With PBEsol, we obtain for FeCoMnNi (Pmmm) a lowest ω<sub>opt</sub>(Γ) (< 0 if imaginary) of 214.7 1/cm.
With MACE-MPA-0 (machine-learned potential), we obtain for CuInBr<sub>4</sub> (R-3m) a lowest ω<sub>opt</sub>(Γ) (< 0 if imaginary) of -85.95 1/cm.
With LDA, we obtain for NaNbO<sub>3</sub> (Pna2<sub>1</sub>) an a-axis lattice constant of 5.438 Å, a lattice constant b of 5.360 Å and a D<sub>calc</sub> of 4.811 g cm⁻³. Experimentally, NaNbO3 (natroniobite) has a density of 4.4 g/cm³ (natural mineral, specific gravity).
With r2SCAN, we obtain for MgAl<sub>2</sub>CGe (P3m1) (at p = 4.5 GPa) a N(E) within ~0.2 eV of E<sub>F</sub> of 0.120 states/eV per atom.